At the r2SCAN+U level, 2H-CuAlO2 [P63/mmc] (temperature: 300, grain: 20) shows a largest principal value of the r2SCAN+U BTE lattice thermal conductivity tensor at 300 K of 81.46 W/m·K, an average lattice thermal conductivity of the isotopically pure crystal at 300 K (BTE, r2SCAN+U) of 64.97 W/m·K, a four-phonon contribution to the total scattering rate of heat-carrying phonons at 300 K (BTE, r2SCAN+U) of 6.9 %, a mean free path at which the normalized cumulative κ<sub>ph</sub> reaches 0.5 at 300 K in r²SCAN+U BTE calculations of 76.9 nm, a BTE-calculated LTC along the a axis at 300 K using r2SCAN+U of 55.01 W/m·K and a b-axis lattice thermal conductivity κ<sub>l</sub> at T = 300 K from Boltzmann transport theory at the r²SCAN+U level of 55.01 W/m·K. In the lab, CuAlO2 (delafossite, R-3m) shows a thermal conductivity of 3.5 W/(m K) (298 K, bulk material).